{"formula": "clean Co(0001) surface", "case": "B atom (in BCl2; bonded to 2 Cl, and to 3 Co of the surface) of the adsorbed product of the step BCl3 → BCl2* + Cl*, coverage 1.19 per nm²", "xc": "RPBE ΔSCF on r2SCAN+rVV10 geometries", "remark": "its lab check passed, but had no case like this; the product may have lower forms", "B 1s core-level binding energy (CLBE, Fermi-level reference, aligned to one measured peak) [eV]": 190.59}